Computed values

Bis(ethylcyclopentadienyl)ruthenium adsorbed on a full inhibitor layer of ethanol (bound by EtOH → C2H5O* + ½ H2; 6.7 per nm²) on bare W(110) (1.48 nm² cell) was studied in optB88-vdW//r2SCAN+rVV10 (remark: not checked against measurements), where its non-dissociative adsorption energy (negative if bound) equals -0.83 eV. An O atom (neighbours In at 2.09 Å (which has 4 O), In at 2.11 Å (5 O), Zn at 2.16 Å (4 O), In at 2.25 Å (6 O); 3.73 Å from the defect) at an O vacancy holding one H (charge 0; as H on metal; the missing O was bonded to 1 In and 2 Zn; nearest metals Zn at 1.8 Å, Zn at 1.8 Å, In at 2.6 Å, Ga at 3.3 Å and Ga at 3.7 Å) in amorphous phase of In-Ga-Zn-O with 1:2:1 cation stoichiometry was studied in r²SCAN (remark: a learned potential made the glass; this form is never the stable one in HSE06), where its s-projected atomic spin population (PAW sphere) equals 0.007 electrons and its np↑ − np↓ within the atomic PAW sphere equals 0.063 electrons. Within B2GP-PLYP-D3(BJ)//ωB97X-D3(BJ), the gas-phase dissociation Hf(NMe2)2(OMe) → Hf(NMe2)(OMe) + NMe2 (remark: not checked against measurements) is found to have a bond dissociation energy (BDE) at 0 K of 3.75 eV. Within GGA-PBEsol, La-doped anatase TiO2 with 4 La substituting for Ti and 2 oxygen vacancies per 8 formula units (most stable of the configurations tested, unstressed P21/c structure, axes as in ideal anatase with a ≤ b) (remark: not checked against measurements; the anatase cell is probably only metastable; the anatase cell is partly reconstructed) is found to have a lattice constant a of 3.740 Å, a cell length b of 4.037 Å, a c-axis lattice constant of 11.743 Å, a formula-unit volume of 43.90 Å3 and a maximum deviation of the cell angles from 90° of 7.8 deg. gaseous Co(OAc)2 (name: bis(acetato)cobalt) was studied in binary-encounter-Bethe (BEB) theory on Hartree-Fock orbitals with an ωB97M-V threshold (remark: not checked against measurements; its ionization threshold is unsure; Hartree-Fock's electronic state may differ from DFT's), where its maximum total ionisation cross section by electron impact equals 16.2 Å² and its electron energy E_max at peak ionization cross section equals 96 eV. an isolated Ca⁰–Mn⁰ atom pair (spin-polarized (unrestricted), lowest state found) was studied in scalar-relativistic r2SCAN (remark: spin-contaminated, so the true ground state's may differ), where its Nα − Nβ at R = 1.8 Å equals 3, its Nα − Nβ at R = 2 Å equals 3, its Nα − Nβ at R = 2.2 Å equals 3, its Nα − Nβ at R = 2.4 Å equals 5, its Nα − Nβ at R = 2.6 Å equals 5 and its Nα − Nβ at R = 2.8 Å equals 5. Within r2SCAN+rVV10, a freestanding ZrO2 membrane with (100) faces and 2 cation layers, derived from the antipolar orthorhombic Pbca polymorph (indexed with a = 10.1 Å, b = 5.3 Å, c = 5.1 Å, no adsorbates) (remark: not checked against measurements) is found to have a bond length averaged over cation layer 1 as counted from each of the two surfaces of 2.076 Å. Within GGA-PBEsol, monoclinic (P21/c) ZrO2 with Al on 3.12% of the cation sites and Ta on 3.12% of the cation sites (stress-free, one quasi-random Zr30AlTaO64 cell) (remark: not checked against measurements) is found to have a computed energy band gap (counting any defect levels) of 3.48 eV. A Hf atom (in C6H20HfLaN3O2; bonded to O and 3 N) of the adsorbed product of the step La-O-H* + Hf(NMe2)4 → La-O-Hf(NMe2)3* + HNMe2 (earlier: LaCp3 binds at O-H and loses Cp as CpH, then H2O replaces the grafted group's Cp with OH, releasing CpH (twice)) on α-cristobalite SiO2(101) with 4.9 single silanols per nm² (coverage 0.61 per nm²) was studied in r2SCAN on r2SCAN+rVV10 geometries (remark: the product may have lower forms), where its Bader effective charge of hafnium in the ground state equals 2.33 e. an O vacancy near the interface of amorphous Al2O3 on β-Ga2O3(-201) (5.4 Å into the amorphous Al2O3 from interface 2, at a site bonded to 3 Al, Fermi level at the VBM of β-Ga2O3, against O2 molecules) was studied in HISS (remark: one site in one model; not converged with the cell's size; not checked against measurements), where its formation energy, charge state +1 equals 1.54 eV. An O atom (neighbours Ga at 1.85 Å (which has 4 O), Ga at 1.91 Å (5 O), Ga at 2.05 Å (5 O); 2.34 Å from the defect) at an O vacancy (charge +2; the missing O was bonded to 1 In and 2 Ga; nearest metals Ga at 2.1 Å, Ga at 2.3 Å, Ga at 2.5 Å, In at 2.9 Å and Ga at 2.9 Å) in amorphous phase of In-Ga-Zn-O with 1:4:1 cation stoichiometry was studied in LAK ΔSCF on r2SCAN geometries (remark: not checked against measurements; a learned potential made the glass; without the cell's charged background, about 0.2 eV higher per unit of positive charge), where its oxygen 1s core-level binding energy minus its mean value in the film without defects equals 0.56 eV. Within r2SCAN-D4//PBE0-D3(BJ), the gas-phase reaction BCl3 + HF → BFCl2 + HCl (remark: not checked against measurements; the barrier from the reactants' complex may be much higher) is found to have a one-step barrier height in enthalpy at 298 K with respect to the free reactants of 45.8 kJ mol⁻¹. thermal ALD of IrAl on Al/Ir-terminated IrAl(110) from IrCp(CO)2, then AlH(CH3)2 (doses: 10 Pa for 2 s then 100 Pa for 10 s, with 5 s purges) was studied in a mean-field microkinetic model on RPBE//rev-vdW-DF2 (worse than guessing on published processes) (remark: this model missed its lab check; the model has no sink for the precursor's carbon, so any that stays limits growth; no growth of IrAl, with solid C favoured; that may be false, as this functional puts deposition too far uphill), where its net growth per cycle (GPC) of Al at 100 °C equals 0.00 atoms/nm², its net growth per cycle (GPC) of Ir at 100 °C equals 0.00 atoms/nm², its net growth per cycle (GPC) of Al at 200 °C equals 0.00 atoms/nm², its net growth per cycle (GPC) of Ir at 200 °C equals 0.00 atoms/nm², its net growth per cycle (GPC) of Al at 300 °C equals 0.00 atoms/nm² and its net growth per cycle (GPC) of Ir at 300 °C equals 0.00 atoms/nm². Within B2GP-PLYP-D3(BJ)//ωB97X-D3(BJ), the gas-phase dissociative ionization e⁻ + BuPO3H2 → CH3CH2CH2CH2P(O)OH + OH⁺ + 2 e⁻ (parent molecule: butylphosphonic acid) (remark: not checked against measurements) is found to have a reaction threshold energy from thermochemistry at 0 K of 17.96 eV. Within PBE0-D3(BJ), gaseous AlMe(NMe2)2 is found to have an Al-L bond length (L bound through C) of 1.952 Å, an Al-L bond length (L bound through N) of 1.782 Å, a q_IAO of the central Al of 1.16 e and a Bader partial charge on the Al centre of 2.38 e. Within HSE06 on r2SCAN+rVV10 geometries, the 180° polarization domain wall on (10-10) in wurtzite-structure Al0.833Mg0.083Ti0.083N (IDB* (zigzag) domain wall, one random supercell of 216 sites, no configurational averaging) (remark: not checked against measurements; the path didn't fully converge) is found to have a mean domain-wall motion barrier (rigid planar wall, one step) of 379 mJ/m².